First-principles data

rhombohedral Sb2Te3 (R-3m), interstitial K by r²SCAN+rVV10 -> dNN(K–Te) at q = +1 3.12 Å